tetragonal Cl2 F4 Sr3 (space group P4/nmm) by r2SCAN+rVV10 → incompressibility 63 GPa
orthorhombic C2 Mg2 N5 Ti5 (space group Immm) by DFT (r2SCAN) → incompressibility 247 GPa
CaCu2SiS4 (space group I-42m) by DFT (r2SCAN) → incompressibility 67 GPa
orthorhombic Ta-W compound TaW3 (space group Cmcm) by DFT (r2SCAN) → incompressibility 289 GPa
monoclinic Ga12 P11 Sb1 (space group Cm) by r2SCAN+rVV10 → incompressibility 86 GPa
hexagonal Ho-Ir-In compound HoIrIn (space group P-62m) by DFT (r2SCAN) → incompressibility 123 GPa
cubic Fe-Co-Zn compound Fe3Co4Zn (space group Im-3m) by DFT (r2SCAN) → incompressibility 187 GPa
cubic Li2NiGe (lithium nickel germanide) (space group F-43m) by r2SCAN+rVV10 → incompressibility 85 GPa
orthorhombic V2W3O12 (vanadium tungsten oxide) (space group Pbcn) by DFT (r2SCAN) → incompressibility 46 GPa
hexagonal As1 Ce2 O2 (space group P63/mmc) by DFT (r2SCAN) → incompressibility 112 GPa
hexagonal YPdSb (yttrium palladium antimonide) (space group P63mc) by r2SCAN+rVV10 → incompressibility 98 GPa
rhombohedral S2 Sb2 Se1 (space group R-3m) by r2SCAN+rVV10 → incompressibility 36 GPa
orthorhombic Ti2Ge (titanium germanide) (space group Pnma) by DFT (r2SCAN) → incompressibility 130 GPa
monoclinic B6 Cu1 O13 Zn3 (space group Cm) by r2SCAN+U → incompressibility 199 GPa
LaOBr (space group P4/nmm) by DFT (r2SCAN) → incompressibility 42 GPa
monoclinic Cl2 N1 Ta1 (space group C2/m) by r2SCAN+rVV10 → incompressibility 30 GPa
orthorhombic Mg2Pd5Si (magnesium palladium silicide) (space group Pbam) by DFT (r2SCAN) → incompressibility 146 GPa
monoclinic C2 Lu1 O4 Ti4 (space group P2/m) by DFT (r2SCAN) → incompressibility 188 GPa
monoclinic Ba4 Cu1 Ni1 O12 Ti2 (space group Cm) by DFT (r2SCAN) → incompressibility 123 GPa
Ga2O3 (space group R-3m) by r2SCAN+rVV10 → incompressibility 92 GPa [measured: Ga2O3 (β, C2/m): bulk modulus = 202 GPa]
monoclinic YNb4C5 (yttrium niobium carbide) (space group C2/m) by DFT (r2SCAN) → incompressibility 257 GPa
rhombohedral CaGd3Tb4N8 (calcium gadolinium terbium nitride) (space group R-3m) by DFT (r2SCAN) → incompressibility 156 GPa
triclinic Al5V5O20·H2O (space group P1) by DFT (r2SCAN) → incompressibility 14 GPa
monoclinic ordered W0.5Mo0.5O3 (space group P21/m) by r2SCAN+rVV10 → incompressibility 69 GPa